Calculated properties

SrSe2 (space group C2/c), bismuth incorporated on the selenium sublattice (BiSe), 1 in 16
functional: OFR2
calculated maximum bandgap in the neighbourhood of the Fermi energy: 0.965 eV
calculated highest occupied to lowest unoccupied eigenvalue gap: 0.000 eV

MoCr4Ir (space group F-43m), silver incorporated on the iridium sublattice (AgIr), 1 in 4
functional: MS0
density of states within about 0.4 eV of the Fermi energy: 0.853 states/eV per atom

Pd4Au4Bi(110) slab (space group I4/mmm), 12.3 Å film
functional: DFT (PBEsol)
electron work function: 5.2 eV

Hf2ZrNi (space group P4/mmm), cobalt incorporated on the nickel sublattice (CoNi), 1 in 8
functional: HSEsol
density of states within about 0.4 eV of the Fermi energy: 0.714 states/eV per atom